Compound & Symmetry & Case & Method & Remark & Debye temperature from elastic constants [K] & measured \\
\hline
LaAlTeSe & Pm, monoclinic & (1,1) superlattice & DFT (r2SCAN) & - & 255.8 & - \\
Cu4TiGeSe3S3 & Cm, monoclinic & (1,1) superlattice & PET-MAD-S 1.6 (machine-learned potential) & - & 268.2 & - \\
Ba2CuAgSb2 & P-6m2 & 1 + 1 superlattice & SOGGA & - & 229.2 & - \\
Rb2Zn2AsP & P-3m1, trigonal & (2,2) superlattice & DFT (r2SCAN) & - & 277.8 & - \\
Ag2ScAlO4 & P2/m, monoclinic & (1,1) superlattice & DFT-PBEsol & - & 420.9 & - \\
CdTiAl2 & P4/mmm, tetragonal & - & hybrid DFT (HSE06) & - & 466.9 & - \\
MgMnW2O8 & P2 & 1 + 1 superlattice & PET-OMat-S (machine-learned potential) & not the ground state & 445.4 & - \\
HfNbSi2C4 & Pm, monoclinic & (1,1) superlattice & PET-MAD-S 1.6 (machine-learned potential) & - & 512.3 & - \\
Mg2LiY & P4/mmm, tetragonal & (1,1) superlattice & DFT-PBEsol & - & 300.1 & - \\
YbPtPb2 & P4/mmm & - & rVV10+SOC & - & 136.0 & - \\
Hf4Os2Al3In3 & P-6m2, hexagonal & (1,1) superlattice & DFT-PBEsol & - & 334.0 & - \\
Co4Pt2Al3Ga3 & Pmmm, orthorhombic & (1,1) superlattice & DFT-PBEsol & - & 420.9 & - \\
wurtzite aluminum nitride & - & - & vdW-DF-cx & - & 919.3 & Debye temperature = 680 °C (wurtzite) \\
TaNbB3 & Amm2, orthorhombic & (1,1) superlattice & PET-OMat-S (machine-learned potential) & - & 684.3 & - \\
YNi2SiGe & P4/nmm, tetragonal & (1,1) superlattice & DFT-PBEsol & - & 411.9 & - \\
Mg2SiGeO6 & C2/m, monoclinic & (1,1) superlattice & MACE-MPA-0 (machine-learned potential) & - & 665.4 & - \\
TiCo2CuGa2 & Amm2, orthorhombic & - & PET-OMat-S (machine-learned potential) & - & 303.2 & - \\
Cd3Hg3S4Se2 & P1, triclinic & (1,1) superlattice & Stillinger-Weber (force field) & - & 238.2 & - \\
Sr2FeCuO4 & Amm2 & 1 + 1 superlattice & MACE-MPA-0 (machine-learned potential) & - & 352.7 & - \\
ScInN2 & Pmn21 & 2 + 2 superlattice & DFT (r2SCAN) & - & 417.6 & - \\
Ag2CuNi & Cmmm, orthorhombic & (1,1) superlattice & EAM (force field) & - & 241.8 & - \\
WFe3 & Cmcm, orthorhombic & - & EAM (force field) & - & 411.6 & - \\
Pt2Mo-type MoNi2 & - & - & DFT (r2SCAN) & - & 469.9 & - \\
Ir2PtNi & I-4m2 & - & DFT-PBEsol & - & 392.3 & - \\